{"compound": "Sn₃PdIr₂Sc₃", "space_group": "#189", "method": "PBEsol + SOC", "resistivity ρ at 300 K [μΩ·cm]": 52.0}
{"compound": "PdBaSi₃", "space_group": "#107", "method": "DFT (r2SCAN)", "resistivity ρ at 300 K [μΩ·cm]": 26.0}
{"compound": "L12 Ni₃Mn", "space_group": "#221", "method": "DFT (PBEsol)", "resistivity ρ at 300 K [μΩ·cm]": 5.8, "observed": "resistivity = 30 μΩ cm (ordered fcc, atomically ordered, before neutron irradiation)"}
{"compound": "AlZr₃C", "space_group": "#63", "method": "DFT (r2SCAN)", "resistivity ρ at 300 K [μΩ·cm]": 39.0}
{"compound": "Ir₂DySi₂", "space_group": "#139", "method": "DFT (r2SCAN)", "resistivity ρ at 300 K [μΩ·cm]": 18.0}
{"compound": "spinel Rh₂CuS₄", "method": "DFT (r2SCAN)", "resistivity ρ at 300 K [μΩ·cm]": 210.0, "observed": "resistivity = 5000 μΩ cm (spinel, 300 K)"}
{"compound": "Al₃Pd₂Ca", "space_group": "#191", "method": "DFT (r2SCAN)", "resistivity ρ at 300 K [μΩ·cm]": 20.0}
{"compound": "B1 YSe", "method": "DFT (r2SCAN)", "resistivity ρ at 300 K [μΩ·cm]": 39.0}
{"compound": "Zn₂Pd₂Ba₃", "space_group": "#71", "method": "DFT (r2SCAN)", "resistivity ρ at 300 K [μΩ·cm]": 57.0}
{"compound": "GaCu₂Ba", "space_group": "#166", "method": "DFT (r2SCAN)", "resistivity ρ at 300 K [μΩ·cm]": 22.0}
{"compound": "ZnCa", "space_group": "#63", "method": "DFT (r2SCAN)", "resistivity ρ at 300 K [μΩ·cm]": 18.0}
{"compound": "Sc3AlO", "space_group": "Cmcm", "method": "DFT (r2SCAN)", "resistivity ρ at 300 K [μΩ·cm]": 38.0}
{"compound": "Ag4Zn5", "space_group": "I4/mmm", "method": "DFT (r2SCAN)", "resistivity ρ at 300 K [μΩ·cm]": 5.6}
{"compound": "Sn₄P₃", "space_group": "#166", "method": "DFT (r2SCAN)", "resistivity ρ at 300 K [μΩ·cm]": 22.0}
{"compound": "Zr3Rh4", "space_group": "R-3", "method": "DFT (r2SCAN)", "resistivity ρ at 300 K [μΩ·cm]": 140.0}
{"compound": "Ti3Se2", "space_group": "I4/mmm", "method": "DFT (r2SCAN)", "resistivity ρ at 300 K [μΩ·cm]": 36.0}
{"compound": "ZnNi₂V", "space_group": "#123", "method": "DFT (r2SCAN)", "resistivity ρ at 300 K [μΩ·cm]": 13.0}
{"compound": "Co3Ni", "space_group": "Pm-3m", "method": "DFT (PBEsol)", "resistivity ρ at 300 K [μΩ·cm]": 2.0}
{"compound": "Al₈Si", "space_group": "#139", "method": "DFT (r2SCAN)", "resistivity ρ at 300 K [μΩ·cm]": 4.4}
{"compound": "SnPd₂Dy", "space_group": "#225", "method": "DFT (r2SCAN)", "resistivity ρ at 300 K [μΩ·cm]": 87.0}
{"compound": "Mo₃W", "space_group": "#225", "method": "DFT (r2SCAN)", "resistivity ρ at 300 K [μΩ·cm]": 6.5}
{"compound": "GaZn₁₅", "space_group": "#187", "method": "DFT (r2SCAN)", "resistivity ρ at 300 K [μΩ·cm]": 12.0}
{"compound": "CuMg₂", "space_group": "#70", "method": "DFT (r2SCAN)", "resistivity ρ at 300 K [μΩ·cm]": 6.4, "observed": "resistivity = 11.9 μΩ cm (298 K, printed as conductivity)"}
{"compound": "SnIrTm", "space_group": "#189", "method": "DFT (r2SCAN)", "resistivity ρ at 300 K [μΩ·cm]": 46.0}
{"compound": "Rh₆Ti₂B", "space_group": "#225", "method": "DFT (r2SCAN)", "resistivity ρ at 300 K [μΩ·cm]": 18.0}
{"compound": "VZrP", "space_group": "#62", "method": "DFT (r2SCAN)", "resistivity ρ at 300 K [μΩ·cm]": 43.0}
{"compound": "Zr₂Sc₂N₃", "space_group": "#12", "method": "DFT (r2SCAN)", "resistivity ρ at 300 K [μΩ·cm]": 39.0}
{"compound": "CuPt₂Mg₃La₃", "space_group": "#189", "method": "PBEsol + SOC", "resistivity ρ at 300 K [μΩ·cm]": 59.0}
{"compound": "Hf2GaC", "space_group": "P63/mmc", "method": "DFT (r2SCAN)", "resistivity ρ at 300 K [μΩ·cm]": 19.0}
{"compound": "Y4ZrN5", "space_group": "I4/m", "method": "DFT (r2SCAN)", "resistivity ρ at 300 K [μΩ·cm]": 23.0}
{"compound": "half-Heusler PdMgSb", "space_group": "#216", "method": "PBEsol + SOC", "resistivity ρ at 300 K [μΩ·cm]": 11.0}
{"compound": "HfMoP", "space_group": "P-62m", "method": "DFT (r2SCAN)", "resistivity ρ at 300 K [μΩ·cm]": 44.0}